DFT results

Ag<sub>2</sub>BeSiTe<sub>4</sub> (I-4, tetragonal) / r2SCAN+rVV10 / shear modulus 20 GPa / Young's modulus 52 GPa
CsGeH3 (R3m) / DD-r2SCANH with spin-orbit coupling / excess of the least direct gap over the band gap by DD-r2SCANH 0.00 eV
CaZn<sub>10</sub>In (I4<sub>1</sub>/amd, tetragonal) / r2SCAN with the coupling to phonons / Sommerfeld coefficient γ in r2SCAN 7.57 mJ/(mol K²)
Bi<sub>14</sub>O<sub>20</sub>(SO<sub>4</sub>) (Cm, monoclinic), (2 2 -1) surface plane / DFT (r2SCAN) / surface energy 0.26 J/m²